Within r2SCAN meta-GGA, a neutral Sb vacancy in La2YSb2 (space group P4/mbm) (30-atom cell, from the pure elements) is found to have a defect formation enthalpy ΔHf of 4.0 eV.
Within DFT (PBEsol), a neutral Hf vacancy (site 4 of 4) in Hf4Zr2C3N3 (space group Pmm2) (24-atom cell) is found to have a DOS within ~0.4 eV of EF of 0.158 states/eV per atom.